Simulation summary

formula  symmetry  method  L*  CIE a*  CIE b*  C* (CIELAB color)
Cu2 In3 La3  P-62m  r2SCAN meta-GGA  80  0.00  6  6
Co2 La1 N1 P1  Cmcm  r2SCAN meta-GGA  71  2  3  4